{"formula": "BaCu2InS4", "sg": "I-42m", "xc": "AM05", "density of electronic states g(E) within roughly 0.2 eV on either side of the Fermi level [states/eV per atom]": 0.420}